Computed values

According to HSE, Be<sub>4</sub>ZrN<sub>4</sub> (C2/c) has a theoretical least direct gap of 3.62 eV.